Simulation summary

With DFT (LDA), we obtain for the (0001) facet of Au2Sb (P63/mmc) (4.3-Å-thick slab) a calculated band-gap energy of 0.00 eV.
With HISS, we obtain for the (100) surface of In4PAs3 (Pmn21) (4.3 Å film) a calculated band-gap energy of 2.43 eV.
Calculations on a free-standing 2D crystal of CrAlSe3 (Cmc21) (layer number N = 1) with PBEsol+DMFT yield a calculated band-gap energy of 1.04 eV.
Calculations on a (110)-oriented film of CdO (about 11 Å thick, with mercury in place of the outermost cadmium) with DFT (LDA) yield a calculated band-gap energy of 0.00 eV.
With DFT (r2SCAN), we obtain for Rh2AgAuP4O16 (C2/m) a calculated band-gap energy of 0.00 eV.
With hybrid DFT (HSE06), we obtain for the (10-10) surface of SrNiO3 (P63mc) (9.3 Å film) a calculated band-gap energy of 3.18 eV.
Calculations on the (10-10) surface of TiIrPt (P63/mmc) (11.3 Å film) with HSE03+SOC yield a calculated band-gap energy of 0.00 eV.
Calculations on the (101) facet of SrNi4Ga2 (I4/mcm) (10.5-Å-thick slab) with DFT (PBEsol) yield a calculated band-gap energy of 0.00 eV.
With DFT (PBEsol), we obtain for the (11-20) facet of LaPtSbO6 (P312) (7.9-Å-thick slab) a calculated band-gap energy of 0.68 eV.
Calculations on Ti2NiAl3 (P63/mmc) with HISS yield a calculated band-gap energy of 0.00 eV.
Calculations on the (100) facet of Zr5Ru (C2/m) (15.4-Å-thick slab) with r²SCAN+SOC yield a calculated band-gap energy of 0.00 eV.
Calculations on the (100) surface of Ca4PbTe5 (I4/mmm) (4.5 Å film) with hybrid DFT (HSE06) yield a calculated band-gap energy of 2.53 eV.